First-principles data

| Crystal | Case | Theory | Remark | Result |
|---|---|---|---|---|
| intermediate, acid hydrolysis of Si-O in Si(OSiH₃)(OH)₂-OSiH₃ by H₃O⁺ (aq), SiO₂ cluster model | no further explicit waters, etchant at 1 mol/L, associative path; at this point: adduct | B3LYP-D4/C-PCM | - | internuclear distance of the scissile Si–O bond to the leaving group 1.919 Å |
| fourth intermediate in the aqueous cleavage of the Si-O bond of SiF3-OGa(OH)2(H2O) (a cluster model of a silicate of Ga) by H3PO4 | 3 further explicit waters, etchant at 1 mol/L, associative path; at this point: adduct | B3LYP-D4/C-PCM | - | internuclear distance of the scissile Si–O bond to the leaving group 1.805 Å |
| second transition state of HF₂⁻-induced Si-O bond cleavage, with NH₄⁺ present, in the SiO₂ cluster model Si(OSiH₃)(OH)F-OSiH₃ in aqueous solution | 3 further explicit waters, etchant at 1 mol/L, its parts already together, associative path; at this point: H transfer | B3LYP-D4/C-PCM | the vibrations don't confirm a saddle | internuclear distance of the scissile Si–O bond to the leaving group 1.836 Å; magnitude of the imaginary wavenumber 7 1/cm |
| the intermediate in the aqueous cleavage of the Si-O bond of Si(CH3)3-OH (a cluster model of a low-k organosilicate) by OH⁻ | 3 further explicit waters, etchant at 1 mol/L, associative path; at this point: adduct | B3LYP-D4/C-PCM | - | internuclear distance of the scissile Si–O bond to the leaving group 1.951 Å |
| second transition state in the aqueous acid hydrolysis of the Si-O bond of Si(OH)₃-OSi(OH)₂F (a cluster model of SiO₂) by H₃O⁺ | 3 further explicit waters, etchant at 1 mol/L, associative path; at this point: 2 H transfers | B3LYP-D4/C-PCM | - | internuclear distance of the scissile Si–O bond to the leaving group 1.825 Å; magnitude of the imaginary wavenumber 454 1/cm |
| gas-phase protonolysis SiH₃N(CH₃)₂ + H₂O₂ → SiH₂(N(CH₃)₂)(OOH) + H₂ | - | ωB97X-D3(BJ) | - | Si-O bond length in the first product (bond formed by the reaction) 1.69 Å; Mayer bond order between the newly bonded Si and O atoms in the first product 1.11; Si Hirshfeld charge (first product) 0.40 e; second-product H–H separation for the newly formed bond 0.76 Å; Mayer bond order of the new H-H bond in the second product 1.00 |
| first transition state for Si–O bond cleavage in Si(OH)₂F-OSiH₃ (SiO₂ cluster model) by H₃PO₄ in water | 1 further explicit water, etchant at 1 mol/L, associative path; at this point: Si-O forms | B3LYP-D4/C-PCM | - | internuclear distance of the scissile Si–O bond to the leaving group 1.635 Å; magnitude of the imaginary wavenumber 60 1/cm; length of the partially formed Si-O bond 2.104 Å; angle between the forming bond and the leaving-group bond 84 deg |
| the product complex of the gas-phase ligand exchange Rh(hfac)(CO)2 + SiH2I2 → RhI(CO)2 + SiH2IOC(CF3)(CHC(CF3)(O)) | singlet; hfac: hexafluoroacetylacetonate | ωB97X-D3(BJ) | - | silicon–oxygen distance for the bond that the reaction forms 1.79 Å; Si-O MBO (bond formed on reaction) 1.44 |
| intermediate of hydrolytic Si-O bond cleavage by water in SiH₂(GeH₃)-OH (SiGe cluster) in aqueous solution | 3 further explicit waters, in pure water, associative path; at this point: adduct | B3LYP-D4/C-PCM | - | internuclear distance of the scissile Si–O bond to the leaving group 1.717 Å |
| TS-4 in the hydrolysis of SiO₂ in pure water, modelled as Si-O bond cleavage in the Si(OSiH₃)(OH)₂-OSiH₃ cluster | 4 further explicit waters, in pure water, associative path; at this point: Si-O breaks | B3LYP-D4/C-PCM | - | internuclear distance of the scissile Si–O bond to the leaving group 2.220 Å; magnitude of the imaginary wavenumber 114 1/cm |
| third intermediate in the aqueous cleavage of the Si-O bond of Si(NH2)2(OH)-OSiH3 (a cluster model of silicon oxynitride) by HF2⁻ with NH4⁺ | 3 further explicit waters, etchant at 1 mol/L, its parts already together, associative path; at this point: adduct | B3LYP-D4/C-PCM | - | internuclear distance of the scissile Si–O bond to the leaving group 1.744 Å |
| first transition state of Si-O bond scission in Si(OSiH₃)F₂-OSiH₃ (cluster model of SiO₂) by acid hydrolysis with H₃O⁺ in water | 4 further explicit waters, etchant at 1 mol/L, associative path; at this point: Si-O forms | B3LYP-D4/C-PCM | - | internuclear distance of the scissile Si–O bond to the leaving group 1.632 Å; magnitude of the imaginary wavenumber 166 1/cm; length of the partially formed Si-O bond 2.275 Å; angle between the forming bond and the leaving-group bond 81 deg |
| the second intermediate in the aqueous cleavage of the Si-O bond of Si(OH)2F-OSi(OH)3 (a cluster model of SiO2) by water | 1 further explicit water, in pure water, associative path; at this point: adduct | B3LYP-D4/C-PCM | - | internuclear distance of the scissile Si–O bond to the leaving group 1.942 Å |